crystal	space group	system	functional	remark	result
monoclinic In₅SnSe₆	#8	long dopant–dopant distance	r²SCAN	doubtful: the average over energy may be far from the value at the Fermi level itself, and can even change the other way	density of states within about 0.4 eV of the Fermi level 0.144 states/eV per atom
monoclinic ordered Sn₀.₅Ge₀.₅Bi₂Te₄	#10	-	LDA	-	hole mass (harmonic mean over directions) 0.318 m_e